Simulation summary

DFT-PBEsol run on As₄CMoTi₄ (P3m1, trigonal) finished: crystal density = 6.664 g cm⁻³, ⟨d_NN⟩ = 2.467 Å, a = 3.174 Å, unit-cell edge length c = 17.11 Å, average distance from the Ti site to its first coordination shell = 2.546 Å
PET-OMat-S (machine-learned potential) run on PtIrGeSi (Pmn21) finished: Voigt–Reuss–Hill shear modulus = 81.85 GPa, Hill-averaged Young's modulus = 213.3 GPa
DFT-PBEsol run on MoS₄Ta, atomically thin sheet finished: a = 3.233 Å, lattice parameter b = 5.608 Å, ⟨d_NN⟩ = 2.415 Å, thickness excluding van der Waals radii = 3.116 Å, minimum first-shell distance around S = 2.411 Å, d_max from S to its first coordination shell = 2.451 Å
AM05 run on rock-salt VH (Fm-3m) finished: density of electronic states g(E) within roughly 0.2 eV on either side of the Fermi level = 0.765 states/eV per atom, average v_F = 3.120 10⁵ m/s